Simulation summary

Task: estimate the LDA result for a CuInP2S6-type monolayer of CuGaP2S6 at the transition state of uniform polarization reversal (dipole pointing up, out-of-plane field D/ε0, positive pointing up, clamped ions) (remark: not checked against measurements).
Answer: energy relative to its polar form at -2 V/nm 151.42 meV per 10-atom cell, energy relative to its polar form at -1 V/nm 158.39 meV per 10-atom cell, energy relative to its polar form at -0.4 V/nm 162.65 meV per 10-atom cell, energy relative to its polar form at 0 V/nm 165.51 meV per 10-atom cell, energy relative to its polar form at 0.4 V/nm 168.40 meV per 10-atom cell and energy relative to its polar form at 1 V/nm 172.77 meV per 10-atom cell